Calculated properties

With rev-vdW-DF2, we obtain for the reaction HCl* → Cl* + H* on Si-terminated IrSi(011) (axes b < a < c) precovered with 8.9 Cl per nm² (slab area 1.57 × 10⁻¹⁴ cm² per cell) (remark: this method missed its lab check on clean surfaces' barriers) an activation barrier from the adsorbed reactant of 0.16 eV, a reverse activation barrier from the separately adsorbed products of 0.92 eV and an energy of the transition state less that on the clean surface, both relative to the gas of 0.24 eV.
With rev-vdW-DF2, we obtain for SiH2Cl2* → SiHCl2* + H* on Ni/Si-terminated NiSi(111) with 0.6 iPr-dad per nm² (1.54 nm² cell, iPr-dad: 1,4-diisopropyl-1,4-diazabutadiene) (remark: this method missed its lab check on clean surfaces' barriers) an activation barrier from the adsorbed reactant of 0.32 eV, a reverse activation barrier from the separately adsorbed products of 1.68 eV and an energy of the transition state relative to the gas-phase reactant of -0.15 eV.
With r2SCAN+rVV10//rev-vdW-DF2, we obtain for the reaction Zr(N(CH3)2)3(Cp)* → Zr(N(CH3)2)3* + (Cp)* on Al-terminated D023-ZrAl3(110) (remark: the same calculation in rev-vdW-DF2 missed its lab check; only an estimate, as no saddle converged) an activation barrier from the adsorbed reactant of 1.31 eV and an energy of the transition state relative to the gas-phase reactant of -0.53 eV.
Calculations on the reaction CH3CH(CH3)OH* → CH3CH(CH2)OH* + H* on Rh(111) precovered with 1.9 acac per nm² (1.57 nm² cell, acac: acetylacetonate) with r2SCAN+rVV10//rev-vdW-DF2 (remark: the same calculation in rev-vdW-DF2 missed its lab check on clean surfaces' barriers; the slab's lower magnetic state isn't used) yield an activation barrier from the adsorbed reactant of 0.78 eV.
With r2SCAN+rVV10//rev-vdW-DF2, we obtain for MoOCl4(ads) → MoOCl3(ads) + Cl(ads) on Mo(321) at a B precoverage of 16.2 nm⁻² (slab area 1.11 × 10⁻¹⁴ cm² per cell) (remark: the same calculation in rev-vdW-DF2 missed its lab check on clean surfaces' barriers; it may split as it lands; the search may have missed a lower arrangement of the layer) an activation barrier from the adsorbed reactant of 0.00 eV.
Calculations on the reaction IrCp(CO)2* → Ir(CO)2* + (Cp)* on Ir(111) precovered with 7.4 O per nm² (slab area 1.61 × 10⁻¹⁴ cm² per cell) with r2SCAN+rVV10//rev-vdW-DF2 (remark: the same calculation in rev-vdW-DF2 missed its lab check on clean surfaces' barriers; the barrier may be far too high, as the path may not begin at the reactant's lowest pose; DFT didn't follow the whole path) yield an activation barrier from the adsorbed reactant of 1.05 eV and an energy of the transition state relative to the gas-phase reactant of -1.83 eV.
Calculations on the reaction Al(CH3)2Cl* → Al(CH3)Cl* + CH3* on Al/Sc-terminated Al3Sc(111) precovered with 7.7 Br per nm² (slab area 1.16 × 10⁻¹⁴ cm² per cell) with RPBE//rev-vdW-DF2 (remark: the reactant is unbound in this method, so this means little) yield an activation barrier from the adsorbed reactant of 2.95 eV.
With optB88-vdW//rev-vdW-DF2, we obtain for the reaction SiH3CH3* → CH3* + SiH3* on Si-terminated PtSi(011) (axes b < a < c) precovered with 3.8 CH3 per nm² (slab area 1.58 × 10⁻¹⁴ cm² per cell) (remark: the same calculation in rev-vdW-DF2 missed its lab check on clean surfaces' barriers) an activation barrier from the adsorbed reactant of 1.40 eV, a reverse activation barrier from the separately adsorbed products of 2.58 eV and an energy of the transition state relative to the gas-phase reactant of 0.97 eV.